Computed values

r2SCAN predicts that Cl6MgSn (R-3) has a lowest q = 0 optical phonon frequency ν_opt (minus sign if imaginary) of 95.18 cm^-1. PET-OMAD-S (machine-learned potential) predicts that InSi5 (P4/mmm) (remark: without LO-TO splitting) has a maximum zone-center phonon frequency (no LO-TO splitting) of 352 cm^-1.